Simulation summary

SrCaMgAsP [Cmc21] by r2SCAN+rVV10 shifted to the HSE06 gap => refractive index at long wavelengths 2.72, electronic permittivity 7.42, refractive index at 589 nm 3.10, birefringence at long wavelengths 0.042, birefringence at 589 nm 0.067, onset of direct absorption at 1 per μm 2.20 eV
tetragonal Y4SiS3 [I4/mmm, no. 139] by r²SCAN (remark: metallic, and in good metals electrons carry most of the heat) => bulk over shear modulus 1.50, longitudinal sound speed 6.11 km/s, transverse sound speed 3.63 km/s, mean sound speed 4.02 km/s, Debye temperature 426 K, minimum lattice thermal conductivity 0.94 W/(m K)
orthorhombic UVC2 [Pnma, no. 62] by r²SCAN => plasma frequency 1.97 eV, rms Fermi velocity 1.49 ×10⁵ m/s, resistivity times mean free path 20.4 ×10⁻¹⁶ Ω m², lowest plasma frequency 1.87 eV, highest plasma frequency 2.12 eV, resistivity times mean free path along best axis 18.6 ×10⁻¹⁶ Ω m²
Zr5FeAu2 [Pbam] by r²SCAN => states at Fermi level with spin-orbit coupling 0.82 per eV per atom
CaLaBi [I4/mmm] by r2SCAN+rVV10 => states at the Fermi level 0.63 per eV per atom
trigonal CsDyMnCl6 [P312, no. 149] by r2SCAN+U+rVV10 => effective density of valence states at 300 K 7.4e+20 per cm³, distance to the next valence band of its spin 0.00 eV, distance to the valence top of the other spin 1.05 eV
rhombohedral BaRh(BO3)2 [R-3, no. 148] by r²SCAN => elastic constant (C15) -16.2 GPa
triclinic KMn5S8 [P-1, no. 2] by r²SCAN => hole mass (at 23° from the normal to the bc plane) 1.1 m_e, hole mass (at 4° from [10−1]) 2.2 m_e, hole mass (at 11° from b) 4.8 m_e
orthorhombic TaRu6In5 [Cmmm, no. 65] by r²SCAN => states at Fermi level with spin-orbit coupling 0.60 per eV per atom
rhombohedral Cu8In3Sn [R3m, no. 160] by r²SCAN => permittivity at 633 nm (ε1) -16, permittivity at 633 nm (ε2) 22
Zr2TaRh [P4/mmm] by r²SCAN => mean Bader basin volume (Zr) 14.9 Å³, mean Bader basin volume (Ta) 23.7 Å³, mean Bader basin volume (Rh) 22.2 Å³
tetragonal Na2GdTbO4 [I-4m2, no. 119] by HSE (remark: 4f levels left out) => theoretical least direct gap 5.53 eV